Calculated properties

We ran rev-vdW-DF2 on solid Fe(C13H19)2 (C13H19 has SMILES C=C(C)[CH-]C1=CCC2CC1C2(C)C) (molecular crystal, space group P21, 2 formula units per primitive cell) and found that its mean Fe-C bond length is 2.097 Å, its shortest intermolecular H-H contact is 1.99 Å, its shortest intermolecular C-H contact is 2.68 Å and its shortest intermolecular C-C contact is 3.58 Å.